DFT results

compound	symmetry	case	theory	remark	result
hexagonal LuCd<sub>2</sub>	P6/mmm	crystal structure from r2SCAN	LAK	the lattice has imaginary phonons at 295 K in one or more functionals	Fermi velocity averaged over the Fermi surface 8.01 ×10⁵ m/s
CH<sub>2</sub>C(O)CC(C)O* + O* → CHC(O)CC(C)O* + OH* step on the (321) surface of Mo	-	-	harmonic transition-state theory on r2SCAN+rVV10//rev-vdW-DF2	the same calculation in rev-vdW-DF2 missed its lab check on barriers	lg(k<sub>f</sub>/s⁻¹) at 200 °C, site-normalised, unit coverages 1.0; lg(k<sub>f</sub>/s⁻¹) at 300 °C, site-normalised, unit coverages 3.1; lg(k<sub>f</sub>/s⁻¹) at 400 °C, site-normalised, unit coverages 4.6; log10(k<sub>rev</sub>/s⁻¹) at 300 °C, per site at unit coverages 4.5
non-crystalline Si<sub>3</sub>N<sub>4</sub> functionalized with NH<sub>2</sub> at 4.3 groups/nm² and NH at 4.3 groups/nm²	-	surface N atom (bonded to N and 3 Si; 2.5 Å below the adsorbate-free surface's top heavy atom) beside reacted XeF2 (split into Xe (with no bond to the surface) and 2 × F (on Si)), adsorption density 0.86 nm⁻²	PBEsol ΔSCF on r2SCAN+rVV10 geometries	its lab check passed, but had no case like this; one small patch, and a learned potential made the glass; the surface is metastable, as it has a lower form; other products may be lower	E<sub>B</sub>(N 1s) (adsorbate-free surface E<sub>vac</sub> = 0, calibrated to one experimental line) 403.73 eV; nitrogen 1s core-electron binding energy shift (ΔCEBE) from the same level in the substrate 2.56 eV
cubic C	Fd-3m	Fe interstitial	r2SCAN	a lower state may be missing	on-site magnetic moment of Fe in the 0 charge state, integrated over the PAW sphere 1.21 μ_B; on-site magnetic moment of Fe in the -1 charge state, integrated over the PAW sphere 0.59 μ_B
polar orthorhombic (Pca21) Hf0.5Zr0.5O2 with Ga on 6.25% of the cation sites, Sc on 6.25% of the cation sites and compensating vacancies on 3.12% of the O sites	-	stress-free, one quasi-random Hf14Zr14Ga2Sc2O62 cell	r2SCAN+rVV10	a more distorted form of the stress-free polar phase is lower	Q<sub>Bader</sub>(Ga), mean 2.00 e; Q<sub>Bader</sub>(Hf), mean 2.72 e; Q<sub>Bader</sub>(Zr), mean 2.68 e; Q<sub>Bader</sub>(Sc), mean 2.11 e; Q<sub>Bader</sub>(O), mean -1.35 e
MgF2(110)	-	ligand transfer F* + SiHCl(CH3)2 → Cl* + SiHF(CH3)2, which hands Cl to a top Mg atom (originally bonded to 5 F), 1.58 nm² cell	rev-vdW-DF2//r2SCAN+rVV10	r2SCAN+rVV10 missed its lab check on barriers; the ligand ends on another atom	effective activation energy E<sub>a</sub>,eff (largest uphill climb from any state to a later one, desorption included) 0.92 eV
bare Ru(0001)	-	reaction Ru(EtCp)(NC4H4) → C11H12NRu* + H* (by C-H scission; Ru(EtCp)(NC4H4) = (ethylcyclopentadienyl)(pyrrolyl)ruthenium) at a full inhibitor layer of aniline (bound by aniline → C6H6N* + ½ H2; 1.9 per nm²), 1.57 nm² cell, gas at 10 Pa	transition-state theory on rev-vdW-DF2//r2SCAN+rVV10	not checked against measurements; a spectator ligand has slipped on or left its metal; the inhibitors move aside, over an unknown barrier; with estimated vibrations	activation energy of the reaction from the adsorbed state, from the local Arrhenius slope at 250 °C 0.71 eV; log10[k(250 °C)/s⁻¹] for the adsorbed precursor state reacting 6.3; log10 of the fraction of impinging molecules that react at 250 °C 0.0
Ge-I	-	substitutional I dopant	DD-RSH-CAM	an unsure finite-size correction; spin-orbit coupling matters here, and is left out; this method missed its lab check	(0/+) thermodynamic transition level above the valence band edge 0.50 eV; (0/+) thermodynamic transition level below the conduction band edge 0.22 eV
cubic NiAl	Pm-3m	vacancy-assisted Cu migration, Al-substitutional, in a pair with V_Al, rich limits at Δμ<sub>i</sub> = 0 or zero vacancy formation energy, whichever is reached first, without other compounds	PBEsol on r2SCAN geometries	the same calculation in r2SCAN missed its lab check; diffusion in real samples may be far faster	activation energy of diffusion with equilibrium vacancies, Ni-rich 3.26 eV; activation energy of diffusion with equilibrium vacancies, Al-rich 4.38 eV
(Gd, Nb)-codoped t-HfO<sub>2</sub> (P42/nmc) with dopants on 3.12% and 3.12% of cation sites, respectively	-	unstressed, disorder represented by a single Hf<sub>30</sub>GdNbO<sub>64</sub> quasirandom cell	LDA	not checked against measurements	mean electronic dielectric constant 5.26
isolated TiO<sub>2</sub>(001) slab of 6 cation layers cleaved from bulk anatase (I41/amd)	-	2×2 supercell, 3 × (NH substituted for O) per 57 Å² cell on each surface	r2SCAN+rVV10	not checked against measurements	E<sub>surf</sub> (mean of both faces, relative to the crystal and free NH3 and H2O at 0 K) 2.04 J m-2; total-energy change per substitution of NH for O on the bare film, with uptake of NH<sub>3</sub> and release of H<sub>2</sub>O (negative when energetically favoured) 0.807 eV
oxygen vacancy with 2 incorporated hydrogen atoms near the interface of monoclinic HfO<sub>2</sub>(001) on amorphous SiO<sub>2</sub>	-	at a depth of 0.5 Å in monoclinic HfO<sub>2</sub> from interface 2	HISS	one site in one model; includes a wider rearrangement of the stack; not checked against measurements	total binding energy with respect to 2 isolated H atoms (positive = stable), with the charge state held at +1 5.08 eV; total binding energy with respect to 2 isolated H atoms (positive = stable), with the charge state held at 0 6.70 eV; binding energy (positive if bound) relative to 2 free H atoms (Fermi level at the CBM of monoclinic HfO2) 6.05 eV
cubic NiSi<sub>2</sub>	Fm-3m	freestanding [110]-oriented nanowire, 1.66 nm in diameter,, 63-atom Ni<sub>21</sub>Si<sub>42</sub> repeat unit	r2SCAN	-	mean relative bond-length change Δd/d<sub>0</sub> on relaxing the ideal bulk-truncated structure -1.0 %; greatest width of the nanowire between atomic centres 15.4 Å
a-Al<sub>2</sub>O<sub>3</sub> (7.2 OH/nm²)	-	reaction C2H5* + H2 → C2H6 + H* at a full inhibitor layer of iodoethane (bound by EtI + H* → C2H5* + HI; 4.5 per nm²), 1.11 nm² periodic slab, gas held at 10 Pa	transition-state theory on rev-vdW-DF2//r2SCAN+rVV10	r2SCAN+rVV10 missed its lab check on layers' densities and losses; one patch of a glass that a learned potential made; the slab has a lower form; with estimated vibrations	log10 of the net rate per site in s⁻¹ at 150 °C, ignoring competing reactions -39.1; log10 of the net rate per site in s⁻¹ at 250 °C, ignoring competing reactions -31.2; log10 of the net rate per site in s⁻¹ at 350 °C, ignoring competing reactions -25.9; log10 of the net rate per site in s⁻¹ at 450 °C, ignoring competing reactions -22.1
Si<sub>2</sub>N<sub>2</sub>O (amorphous)	-	reaction Si-O + H2O → Si-OH + H-O of one molecule with one Si-O bond, one site selected for low final-state energy, d(Si–O) = 1.67 Å, ∠Si–O–Si = 89°, attacked Si with 2 O and 2 N neighbors, leaving O with 2 Si	PBE0-D3(BJ) on r2SCAN+rVV10 geometries	a learned potential made the glass; the highest of 2 saddles	calculated transition-state band gap at Γ 4.95 eV
methylated amorphous SiO2 (a model of SiOCH), with 2.8 Si-CH3 and 1.4 OH per nm²	-	ethanethiol adsorbed, 1.45 nm² cell	transition-state theory on rev-vdW-DF2//r2SCAN+rVV10	not checked against measurements; one patch of a glass that a learned potential made; the slab may have a lower form	k<sub>B</sub> T² d ln k<sub>des</sub>/dT for molecular desorption at 250 °C 0.49 eV; log10(k<sub>des</sub>/s⁻¹) for molecular desorption at 150 °C 10.2; log10(k<sub>des</sub>/s⁻¹) for molecular desorption at 250 °C 11.3; log10(k<sub>des</sub>/s⁻¹) for molecular desorption at 350 °C 12.0; log10(k<sub>des</sub>/s⁻¹) for molecular desorption at 450 °C 12.6
the gas-phase dissociative electron attachment e⁻ + GeH2I2 → GeHI2 + H⁻	-	-	CCSD(T)//ωB97X-D3(BJ)	not checked against measurements	thermochemical threshold at 0 K 2.55 eV
aqueous conversion of [Zn(C3H4N2)2(H2O)4]²⁺ (octahedral, singlet, ligand bound by 2 ring N, protonated at ring N ×2) to [Zn(C3H4N2)2(H2O)3]²⁺ (trigonal bipyramidal, singlet, ligand bound by 2 ring N, protonated at ring N ×2)	-	balanced by liquid water; ligand, in any protonation state: pyrazole	r2SCAN-D4/SMD//B3LYP-D4 with no outer waters	not checked against measurements	standard Gibbs energy change (ΔG°, 25 °C) 4.5 kJ mol⁻¹
bare Cu(111)	-	ordered monolayer of the carboxylic acid C12H25NO2 (R-COOH → RCOO* + ½ H2, R = 11-aminoundecyl), 4.55 molecules per nm², 1 per cell	optB88-vdW on rev-vdW-DF2 geometries	not checked against measurements; noisy by about 0.05 eV	WF of the uncoated surface 5.06 eV
interstitially incorporated H close to where the HfO<sub>2</sub>/SiO<sub>2</sub> stack meets a strained Si<sub>0.75</sub>Ge<sub>0.25</sub>(001) layer pseudomorphic to Si	-	0.4 Å into the Si0.75Ge0.25 from interface 4, the lower (001) face of Si0.75Ge0.25 against SiO2, bonded to 2 Si at charge +1, bonded to 1 Si at charge -1, Fermi level at the VBM of Si0.75Ge0.25, against H2 molecules	r2SCAN	one site in one model; not checked against measurements	formation energy of the +1 charge state 0.80 eV; formation energy of the 0 charge state 1.24 eV; formation energy of the -1 charge state 1.19 eV
4-layer stack of InSe in AbbA BccB CbbC BaaB stacking	-	stacking written from the bottom layer up, anion sites capitalized	optB86b-vdW	not checked against measurements	in-plane lattice parameter a constrained to the monolayer value 4.022 Å; interlayer adhesion energy per interface 18.72 meV Å⁻²; dipole potential step (upper vacuum relative to lower vacuum) -14.8 mV; OOP 2D polarization (positive when pointing up) -0.131 pC/m
isolated Ar⁰–Ar⁰ atom pair	-	most stable electronic state found within the spin-unrestricted approach	scalar-relativistic CCSD(T)	less sure, as one determinant describes the pair poorly; unlike r2SCAN's	2M_S at R = 0.3 Å 0.00; 2M_S at R = 1 Å 0.00
diamond cubic Si	-	complex of a substitutional In dopant and a substitutional B dopant, in the q = 0 charge state	r2SCAN	such values missed their lab check; the ground state's spin is unsure; one k-point can split like atoms by about 0.3 eV; the frozen core may make Si's shifts 10 to 20% too large	Si 2p binding energy shift from the defect-free crystal in the initial-state approximation, for one atom 4.6 Å from the defect centre (lower value of 2 site types at this distance) 0.01 eV; initial-state ΔE<sub>B</sub>(Si 2p) w.r.t. perfect crystal (avg. of 2 atoms at r = 4.6 Å from defect center, higher-valued of 2 site types at this r) 0.07 eV
Si(001)-(2×1) with H on the surrounding sites and one P atom in the nearest non-bonded equivalent top-layer site	-	reaction Si2H6(g) → SiH3* + SiH3* (dissociative adsorption) at the two atoms of one dimer (bare Si and bare Si), no H bonded to P, surface unit cell of 2.36 nm²	r2SCAN+rVV10	not checked against measurements	adsorption energy prior to reaction, negative for binding -0.47 eV; energy of reaction, from isolated reactants to product -2.70 eV
the reaction Mo(NH2)* → Mo* + NH2* on Mo/N-terminated β-Mo2N(001)	-	-	harmonic transition-state theory on RPBE//rev-vdW-DF2	-	log10(k<sub>1</sub>/s⁻¹), forward step, T = 200 °C 4.4; log10(k<sub>1</sub>/s⁻¹), forward step, T = 300 °C 5.9; log10(k<sub>1</sub>/s⁻¹), forward step, T = 400 °C 6.9; log10(k<sub>rev</sub>/s⁻¹) at 300 °C, per site at unit coverages 9.5
cubic Ir	Fm-3m	Al_Ir-C_i pair, supercell with 108 lattice sites	PBEsol on rescaled r2SCAN geometries	not checked against measurements; the interaction reaches far, so further shells and periodic images may matter	E<sub>b</sub> of the most stable configuration found (E<sub>b</sub> > 0 for attraction) 0.170 eV
V_O near the HfO<sub>2</sub>/Ge(001) interface	-	0.4 Å into the amorphous HfO2 from interface 1, the upper (001) face of Ge against HfO2, total charge +1, reaction: H in the O vacancy → the vacancy + H on a nearby anion	r2SCAN	one path at one site in one model; may include a change elsewhere in the stack; not checked against measurements	barrier for the forward reaction 0.68 eV; activation energy for the reverse reaction, E<sub>a</sub>,r 1.83 eV; energy of the final state relative to the initial state -1.15 eV
the gas-phase dissociation ZnCl(StBu)⁺ → Zn(StBu) + Cl⁺	-	-	ωB97M-V//ωB97X-D3(BJ)	not checked against measurements	energy of dissociation at 0 K 8.70 eV
BH<sub>3</sub>* + F* → BH<sub>2</sub>* + HF* step on the (110) surface of W	-	-	rev-vdW-DF2	-	transition-state B–H bond length for the bond being broken 1.78 Å; H–F distance in the transition state, forming bond 1.08 Å; abs(ν<sub>imag</sub>) at the TS, rigid slab 239 cm-1; net Bader charge on the adsorbate in the activated complex -1.04 e; ZPE correction to E<sub>a</sub>,fwd -0.08 eV
saturated AlN(10-10) with one Al–NH<sub>2</sub> bond per topmost Al and one N–H bond per topmost N	-	band of the antisymmetric N-C stretch of CH3 bonded to N (mixed with the skeletal bend at Hf bonded to five N; 2 modes per cell) at the reacting site after the step N-H* + Hf(NMe2)4 → N-Hf(NMe2)3* + HNMe2, slab model with a cell area of 0.9 nm²	PBEsol	the product may have lower forms	avg. bond length (stretching bonds) 1.443 Å
gaseous Sn(SH)	-	name: (sulfanyl)tin	ωB97X-D3(BJ)	-	Hirshfeld charge on Sn 0.17 e; sum of Hirshfeld atomic charges over the SH fragment -0.17 e; Hirshfeld spin density on Sn 0.92; Hirshfeld spin population on the sulfanyl ligand 0.08
cubic ZnTe	F-43m	Ru interstitial	r2SCAN+rVV10	this charge state isn't settled	closest ruthenium–zinc distance, charge state +1 2.69 Å